Computed values

With MACE-MPA-0 (machine-learned potential), we obtain for Sb3InTe6 (R-3m) (R-3m-ordered, unlike-pair fraction 17%) (remark: doubtful: it includes the strain energy of another functional's geometry) a ΔE relative to the R3m configuration of -0.212 meV/atom. With PBEsol, we obtain for RaSrSTe (P2/m) (Pm-ordered, unlike-pair fraction 67%) a ΔE relative to the R3m configuration of 39.30 meV/atom. Calculations on Cs5AuAsP (R-3m) (R-3m-ordered, unlike-pair fraction 0%) with PBEsol yield a ΔE relative to the R3m configuration of 0.916 meV/atom. Calculations on TaRuCu3Pt (Cm) (Cm-ordered, unlike-pair fraction 42%) with r²SCAN+SOC (remark: doubtful: it includes the strain energy of another functional's geometry) yield a ΔE relative to the R3m configuration of 2.509 meV/atom. Calculations on Cs2K2CdAsP (R-3m) (R-3m-ordered, unlike-pair fraction 100%) with MS1 (remark: doubtful: it includes the strain energy of another functional's geometry) yield a ΔE relative to the R3m configuration of -0.096 meV/atom. With PBEsol+D3(BJ), we obtain for Bi3InS6 (R-3m) (R-3m-ordered, unlike-pair fraction 17%) (remark: doubtful: it includes the strain energy of another functional's geometry) a ΔE relative to the R3m configuration of 0.909 meV/atom. With LDA, we obtain for Rb3NbSe3Te (Cmc21) (Cm-ordered, unlike-pair fraction 40%) (remark: doubtful: it includes the strain energy of another functional's geometry) a ΔE relative to the R3m configuration of 1.351 meV/atom. With HSE06+D3(BJ), we obtain for Bi3InSe6 (R-3m) (R-3m-ordered, unlike-pair fraction 17%) (remark: doubtful: it includes the strain energy of another functional's geometry) a ΔE relative to the R3m configuration of 0.546 meV/atom. With r2SCAN, we obtain for BaSr3O3 (Ima2) a ΔE relative to the R3m configuration of 3.368 meV/atom. Calculations on Bi3SbTe6 (R-3m) (R-3m-ordered, unlike-pair fraction 0%) with GFN1-xTB (tight binding) yield a ΔE relative to the R3m configuration of 21.41 meV/atom. With MACE-MPA-0 (machine-learned potential), we obtain for Mo2RuNiSi2 (P-4m2) a ΔE relative to the R3m configuration of -15.49 meV/atom. Calculations on SrLaAsSe (C2) with SOGGA11 (remark: doubtful: it includes the strain energy of another functional's geometry) yield a ΔE relative to the R3m configuration of 19.91 meV/atom.